DFT results

Crystal, Case, Functional, Remark, Result
zinc blende GeSi, "substitutional Ca impurity at the Si site, modeled as ordered, 1 x 10^20 uncharged defects per cm^3, with off-centering of the calcium atom", r2SCAN + T-matrix and Boltzmann transport, "this method missed its lab check; rough, as its electronic state depends on the k-points; the real, disordered material conducts heat much less well; rough, as an atom is too loosely held to be harmonic; sensitive to a small gap between the defect's levels", lattice thermal conductivity κ_L at 200 K 38.0 W m⁻¹ K⁻¹; lattice thermal conductivity κ_L at 400 K 23.6 W m⁻¹ K⁻¹; lattice thermal conductivity κ_L at 600 K 18.6 W m⁻¹ K⁻¹
amorphous Ga-Zn oxide (Ga:Zn = 5:1), "O atom (bonded to 2 Ga and 1 Zn; 3.52 Å from the defect) at an O vacancy (charge +2; the missing O was bonded to 2 Ga and 1 Zn; nearest metals Ga at 2.0 Å, Zn at 2.4 Å, Ga at 2.9 Å, Ga at 3.0 Å and Ga at 3.1 Å)", LAK on r2SCAN geometries, such values missed their lab check; a learned potential made the glass; includes a lasting rearrangement of the glass, C_Q (e²qQ/h) of ¹⁷O 4.92 MHz